DFT results

## hcp Na
r²SCAN results
D(E) averaged from about 0.4 eV below to about 0.4 eV above E_F: 0.453 states/eV per atom

## rock-salt ZrC
GGA-PBEsol results
D(E) averaged from about 0.4 eV below to about 0.4 eV above E_F: 0.164 states/eV per atom
direction-averaged Drude plasma frequency: 3.211 eV
ρ_0λ averaged over transport directions: 30.50 10⁻¹⁶ Ω m²

## bcc Ba
GGA-PBEsol results
D(E) averaged from about 0.4 eV below to about 0.4 eV above E_F: 1.401 states/eV per atom
isotropic shear modulus μ (Hill approximation): 6.32 GPa
Young's modulus (Voigt–Reuss–Hill average): 15.44 GPa
c11: 12.74 GPa
c12: 7.50 GPa
c44: 11.23 GPa
experiment: shear modulus 4.86 GPa (bcc, 298 K, annealed), Young's modulus 12.65 GPa (bcc), C11 12.6 GPa (single crystal), C12 8 GPa (single crystal), C44 9.5 GPa (single crystal)

## Co2HfSi2 (I4/mmm)
vdW-DF-cx results
D(E) averaged from about 0.4 eV below to about 0.4 eV above E_F: 0.552 states/eV per atom